compound & symmetry & case & method & remark & result \\
\hline
ordered CdS$_{0.5}$Te$_{0.5}$ & R3m & - & r2SCAN meta-GGA & - & wavenumber of the lowest-lying optical phonon at the Brillouin zone centre (negative if imaginary) 23.28 cm-1 \\
half-Heusler NbRuSb & F-43m & - & PBEsol+DMFT & - & largest local d moment surviving at long times in the paramagnet 0.027 μB; maximum short-time (τ = 0) d-shell moment 1.700 μB \\
NaAlSnSe$_4$ & I-4 & - & DFT (PBEsol) & - & CBM effective mass 0.29 m_0 \\
PrCoCuB$_2$ & F222 & - & r2SCAN meta-GGA & - & net magnetization 0.57 Bohr magnetons per atom \\
BaSrPdAg & Amm2 & - & LAK & doubtful: it includes the strain energy of another functional's geometry & ΔE$_f$ -0.40 eV atom⁻¹ \\
K$_3$TlIn$_2$I$_6$ & Cm & - & r2SCAN meta-GGA & - & computed band-gap energy 2.80 eV \\
ZrCoZn & Cmcm & - & HSE06 hybrid DFT & - & average DOS within approximately ±0.2 eV of the Fermi level 0.413 states/eV per atom; VRH shear modulus G 66.66 GPa; VRH Young's modulus 174.0 GPa; Poisson's ratio (Voigt–Reuss–Hill average) 0.305; polycrystalline longitudinal sound velocity 5.498 km s⁻¹; shear sound speed (polycrystalline) 2.912 km s⁻¹ \\
ordered Sn$_{0.25}$Si$_{0.75}$ & P-3m1 & at 3 GPa & SCAN0 & - & computed band-gap energy 1.19 eV \\
Cs$_4$Sr$_4$AsPBi$_2$ & I4mm & - & r2SCAN meta-GGA & - & one-third of the trace of the high-frequency dielectric tensor 5.751; orientationally averaged refractive index in the long-wavelength limit 2.398 \\
LaCl$_2$I & R-3m & - & HSE06+D3(BJ) & - & wavenumber of the lowest-lying optical phonon at the Brillouin zone centre (negative if imaginary) 41.37 cm-1 \\
WN & P63mc & - & r2SCAN meta-GGA & - & wavenumber of the lowest-lying optical phonon at the Brillouin zone centre (negative if imaginary) -56.60 cm-1 \\
TaNiSi & F-43m & +2% biaxial strain in the (001) plane, other dimensions held & r2SCAN meta-GGA & - & ab-plane ρ × λ 9.754 10⁻¹⁶ Ω m²; ρλ figure of merit for c-axis transport 9.924 10⁻¹⁶ Ω m²; strain energy per atom 15.88 meV per atom; mean biaxial stress (tension positive) 8.148 GPa \\